Simulation summary

At the r2SCAN+rVV10 level, 2H-WSe2 (P63/mmc) substitutionally doped with bromine to 6.7×10²⁰ cm⁻³ (2.08% of the selenium sites) (bulk layered material, dopants in the neutral charge state, periodically repeated, pristine-host r2SCAN+rVV10 cell parameters, 3m point symmetry at the dopant site) (remark: not checked against measurements) shows a mean nearest-neighbour distance of bromine of 2.622 Å, a Br displacement from the substitutional site of 0.09 Å and a mean undoped-host bond length at the substitution site of 2.533 Å.